First-principles data

formula  system  theory  remark  ΔE_rxn (species adsorbed separately) [eV]
reaction Ru(EtCp)2* + H* → Ru(EtCp)* + EtCpH* on Ru(0001)  EtCpH: 1-ethylcyclopentadiene  rev-vdW-DF2  this method puts whole depositions too far uphill  -1.53